Computed values

compound  space group  method  doping-limit window width [eV]
CaCuSb  P63/mmc  derived from HSE06, and from the study of doping limits (r2SCAN, against HSE06's band edges)  1.40
MgHg₂Se₂S  No. 36  derived from HSE06, and from the study of doping limits (r2SCAN+rVV10, against HSE06's band edges)  1.52
CsYZnTe₃  No. 63  derived from HSE06, and from the study of doping limits (r2SCAN+rVV10, against HSE06's band edges)  2.18
CuPS  No. 62  derived from HSE06, and from the study of doping limits (r2SCAN, against HSE06's band edges)  2.30
Cd₂SeS  No. 156  derived from HSE06, and from the study of doping limits (r2SCAN+rVV10, against HSE06's band edges)  2.75
SrBe₂N₂  No. 140  derived from HSE06, and from the study of doping limits (r2SCAN, against HSE06's band edges)  3.58
orthorhombic calcium hafnium oxide  -  derived from HSE06, and from the study of doping limits (r2SCAN, against HSE06's band edges)  4.17
alpha-zinc pyrovanadate  No. 15  derived from HSE06, and from the study of doping limits (r2SCAN, against HSE06's band edges)  2.61
ZnP  No. 61  derived from HSE06, and from the study of doping limits (r2SCAN, against HSE06's band edges)  1.70
Cd₃In₂Se₆  No. 146  derived from HSE06, and from the study of doping limits (r2SCAN+rVV10, against HSE06's band edges)  0.87
CuZn₂AlS₄  No. 82  derived from HSE06, and from the study of doping limits (r2SCAN, against HSE06's band edges)  1.45
olivine-type Mg₂SnSe₄  -  derived from HSE06, and from the study of doping limits (r2SCAN+rVV10, against HSE06's band edges)  1.45
HgGaSbTe  R3m  derived from HSE06, and from the study of doping limits (r2SCAN, against HSE06's band edges)  0.37
silver gallium ditelluride  No. 122  derived from HSE06, and from the study of doping limits (r2SCAN+rVV10, against HSE06's band edges)  1.00
rutile tin(IV) oxide  No. 136  derived from HSE06, and from the study of doping limits (r2SCAN, against HSE06's band edges)  4.78
B3 zinc monoxide  -  derived from HSE06, and from the study of doping limits (r2SCAN, against HSE06's band edges)  4.44